Calculated properties

compound; symmetry; case; theory; remark; result
HfZrMg4; Immm; -; DFT-PBEsol; -; N(E) within ~0.2 eV of E_F 0.849 states/eV per atom
CeAg3As2; P-3m1; -; DFT-r2SCAN; -; "N(E) within ~0.2 eV of E_F 1.530 states/eV per atom; spin polarisation in the vicinity of the Fermi level 94.89 %; max. atomic spin moment m_s 0.837 μ_B"
HfFe₄Pt; F4̄3m; noncoplanar tetrahedral spin state; DFT-PBEsol; -; "N(E) within ~0.2 eV of E_F 1.628 states/eV per atom; max. atomic spin moment m_s 1.566 μ_B; energy relative to the FM-initialized state 186.1 meV per Fe atom"
PbCd4S5; I4/mmm; on the lattice of PbCd4Se5; DFT-PBEsol; -; N(E) within ~0.2 eV of E_F 0.081 states/eV per atom
ordered CdSe₀.₅Te₀.₅; P4/nmm; -; WC; -; N(E) within ~0.2 eV of E_F 0.355 states/eV per atom
Sc₃Au₂Zn₂Sn₂; Cm; -; optB88-vdW; -; N(E) within ~0.2 eV of E_F 0.568 states/eV per atom
La₅CSe₄; I4; -; BLYP; -; N(E) within ~0.2 eV of E_F 0.587 states/eV per atom
Ag₇Cu; Cmmm; -; LDA (VWN); -; N(E) within ~0.2 eV of E_F 0.246 states/eV per atom
Hg4SSe3; C2/m; -; DFT (LDA); -; N(E) within ~0.2 eV of E_F 0.489 states/eV per atom
CdSnSSe; Pmm2; under 2 GPa; DFT-HSE06; -; N(E) within ~0.2 eV of E_F 0.125 states/eV per atom
MoPd₈; I4/mmm; -; DFT (LDA); doubtful: the average over energy may be far from the value at the Fermi level itself, and can even change the other way; N(E) within ~0.2 eV of E_F 0.895 states/eV per atom
Sc₂SnSb; Cmcm; -; DFT-HSE06; -; "N(E) within ~0.2 eV of E_F 0.286 states/eV per atom; Hill-averaged shear modulus G_H 37.62 GPa; Young's modulus E in the Hill approximation 96.30 GPa; ν (Hill average) 0.280; v_L (polycrystal) 4.689 km/s; isotropic aggregate V_S 2.592 km/s"
YSn₂; Cmcm; -1.2% (001) biaxial strain; DFT-r2SCAN; -; "N(E) within ~0.2 eV of E_F 0.394 states/eV per atom; energy difference ΔE with respect to the unstrained lattice 2.749 meV/atom; average of the two in-plane principal stresses (tension taken as positive) -1.370 GPa"
Ag9Cu; P4/m; -3% biaxial strain in the (100) plane; AM05; -; N(E) within ~0.2 eV of E_F 0.266 states/eV per atom
Ti2Rh2In; P4/mbm; on the lattice of Ti2Co2In; DFT (LDA); -; N(E) within ~0.2 eV of E_F 0.639 states/eV per atom
HgSbAs; P3m1; -; DFT-PBEsol; -; "N(E) within ~0.2 eV of E_F 0.322 states/eV per atom; mean Fermi speed 8.790 10⁵ m/s; Hill-averaged shear modulus G_H 17.38 GPa; Young's modulus E in the Hill approximation 45.64 GPa; elastic stiffness constant C11 78.74 GPa; elastic stiffness constant C12 20.58 GPa"
HgMn₃S₂Te₂; Cm; same cell size and shape as HgZn₃S₂Te₂; DFT-r2SCAN; -; "N(E) within ~0.2 eV of E_F 0.264 states/eV per atom; spin polarisation in the vicinity of the Fermi level -63.64 %; max. atomic spin moment m_s 4.426 μ_B"
Zr₄B₃C; Pm3̄m; -; BLYP; -; N(E) within ~0.2 eV of E_F 0.505 states/eV per atom
VRu2TiN4; P3m1; -; DFT-PBEsol; doubtful: the average over energy may be far from the value at the Fermi level itself, and can even change the other way; N(E) within ~0.2 eV of E_F 0.460 states/eV per atom
Zn₂InSn₂; I4/mmm; -; DFT-HSE06; -; N(E) within ~0.2 eV of E_F 0.335 states/eV per atom
Hf₂TaB₆; P6/mmm; -; DFT-HSE06; -; N(E) within ~0.2 eV of E_F 0.151 states/eV per atom
NbWGe₂Si₂; C2/m; -; DFT (LDA); -; N(E) within ~0.2 eV of E_F 0.263 states/eV per atom
TiMnFe₂Ir₂Al₂; P4̄m2; -; mBEEF; -; "N(E) within ~0.2 eV of E_F 0.322 states/eV per atom; spin polarisation in the vicinity of the Fermi level 38.16 %; max. atomic spin moment m_s 3.413 μ_B"
AgZnIn₂; R3̄m; +2.4% (0001) biaxial strain, out-of-plane dimension fixed; DFT-PBEsol; -; "N(E) within ~0.2 eV of E_F 0.338 states/eV per atom; energy difference ΔE with respect to the unstrained lattice 8.808 meV/atom; average of the two in-plane principal stresses (tension taken as positive) 2.654 GPa"
Ag₂CuSn₂; I4mm; -; DFT-PBEsol; -; N(E) within ~0.2 eV of E_F 0.329 states/eV per atom
InGa₃NSb₃; P3m1; -; rSCAN; -; N(E) within ~0.2 eV of E_F 0.201 states/eV per atom
Ag₂CuSiSe₄; I4̄2m; -; TPSS; -; N(E) within ~0.2 eV of E_F 0.655 states/eV per atom
HfTiV2Si4; Pmmm; -; r2SCAN+SOC; -; N(E) within ~0.2 eV of E_F 0.611 states/eV per atom
Ta2W3N5; Amm2; -; SCAN; -; N(E) within ~0.2 eV of E_F 0.373 states/eV per atom
Hf₂Ir₂Zn; P4/mbm; -; DFT-PBEsol; -; N(E) within ~0.2 eV of E_F 0.709 states/eV per atom
Ti₃Co₃GeSi₂; P6̄; -; DFT-PBEsol; -; N(E) within ~0.2 eV of E_F 0.776 states/eV per atom
Au₅In; P4/mmm; -; DFT-r2SCAN; -; "N(E) within ~0.2 eV of E_F 0.332 states/eV per atom; energy difference ΔE with respect to the R32 phase 22.58 meV/atom"